HfTi2NbN4 in Pmm2, on the lattice of HfZr2NbN4 | r2SCAN+rVV10 | theoretical energy band gap 0.00 eV